Computed values

Crystal; Case; Method; Remark; Result
isolated system of one neutral iron atom and one neutral antimony atom; lowest-energy spin-unrestricted solution found; scalar-relativistic PBE0; unlike r2SCAN's; "excess of α over β electrons at an interatomic distance of 0.6 Å 1; excess of α over β electrons at an interatomic distance of 1 Å 1; excess of α over β electrons at an interatomic distance of 1.2 Å 3; excess of α over β electrons at an interatomic distance of 1.3 Å 5; excess of α over β electrons at an interatomic distance of 1.4 Å 5"
isolated system of one neutral sodium atom and one neutral rubidium atom; lowest-energy spin-unrestricted solution found; scalar-relativistic r²SCAN; -; "excess of α over β electrons at an interatomic distance of 0.2 Å 2; excess of α over β electrons at an interatomic distance of 0.25 Å 2; excess of α over β electrons at an interatomic distance of 0.7 Å 2; excess of α over β electrons at an interatomic distance of 0.8 Å 2; excess of α over β electrons at an interatomic distance of 0.9 Å 0.00; excess of α over β electrons at an interatomic distance of 1 Å 0.00"